First-principles data

compound; symmetry; system; theory; remark; result
Pd₈Al₁₁; P3m1, no. 156; He interstitial (Heᵢ); r2SCAN; in a cell of 19 atoms; "binding energy Eb of one inserted He atom -1.17 eV; volume change on inserting one He atom 4.2 Å^3"
orthorhombic sodium tantalum oxide; Pnma, no. 62; He interstitial (Heᵢ); r2SCAN; -; "binding energy Eb of one inserted He atom -1.26 eV; volume change on inserting one He atom 9.2 Å^3"
Ce6TaN8; Fm-3m; interstitial He; r2SCAN; -; "binding energy Eb of one inserted He atom -0.29 eV; volume change on inserting one He atom 1.0 Å^3; change in total magnetization of the cell upon insertion of one He atom 0.06 Bohr magnetons"
Ba₃Y₂Zr₂Si₁₆N₂₈; Cm, no. 8; He interstitial (Heᵢ); r2SCAN; -; "binding energy Eb of one inserted He atom -0.08 eV; volume change on inserting one He atom 0.3 Å^3; change in total magnetization of the cell upon insertion of one He atom 0.00 Bohr magnetons"
Y2Sc6Hf3S9; Cm; interstitial He; r2SCAN; -; "binding energy Eb of one inserted He atom -0.41 eV; volume change on inserting one He atom 3.3 Å^3; change in total magnetization of the cell upon insertion of one He atom 0.00 Bohr magnetons"
NaPd2Pt6Si6; Cmm2; interstitial He; r2SCAN; in a cell of 15 atoms; "binding energy Eb of one inserted He atom -0.36 eV; volume change on inserting one He atom 1.5 Å^3"
Zr₉Ga₂C₆; P2/m, no. 10; He interstitial (Heᵢ); r2SCAN; -; "binding energy Eb of one inserted He atom -1.99 eV; volume change on inserting one He atom 4.2 Å^3; change in total magnetization of the cell upon insertion of one He atom 0.00 Bohr magnetons"
Y2BiO2; I4/mmm; interstitial He; r2SCAN; -; "binding energy Eb of one inserted He atom -1.34 eV; volume change on inserting one He atom 8.1 Å^3; change in total magnetization of the cell upon insertion of one He atom 0.00 Bohr magnetons"
Sc₃Zr₆C₈; P3̄m1, no. 164; He interstitial (Heᵢ); r2SCAN; -; "binding energy Eb of one inserted He atom -1.15 eV; volume change on inserting one He atom 4.1 Å^3; change in total magnetization of the cell upon insertion of one He atom 0.00 Bohr magnetons"
disodium metasilicate (Na₂SiO₃); Cmc2₁, no. 36; He interstitial (Heᵢ); r2SCAN; in a cell of 24 atoms; "binding energy Eb of one inserted He atom -0.58 eV; volume change on inserting one He atom 4.0 Å^3"
Sc₆Hf₂WC₈; Cm, no. 8; He interstitial (Heᵢ); r2SCAN; in a cell of 17 atoms; "binding energy Eb of one inserted He atom -0.56 eV; volume change on inserting one He atom 1.9 Å^3"
LaYZr₂S₆; P2₁/m, no. 11; He interstitial (Heᵢ); r2SCAN; -; "binding energy Eb of one inserted He atom -0.60 eV; volume change on inserting one He atom 3.7 Å^3; change in total magnetization of the cell upon insertion of one He atom 0.00 Bohr magnetons"